DFT results

rev-vdW-DF2 run on OH-terminated α-cristobalite SiO2(101) with 4.9 single Si-OH groups per nm², band of the O-H stretch of weakly hydrogen-bonded OH bonded to Si (the higher in wavenumber of 2 such; 2 modes per cell) at the reacting site before the step O-SiMe3* + BCl3 → O-BCl2* + SiMe3Cl (earlier: SiMe3(NMe2) binds at O-H and loses NMe2 as HNMe2), 1.6 nm² cell (remark: not checked against measurements) finished: I_IR per cell (E ⊥ surface) = 1.0 km/mol